Mn2Ni2IrGa5 [P4/mmm] by DFT-r2SCAN -> G 61 GPa, elastic modulus 159 GPa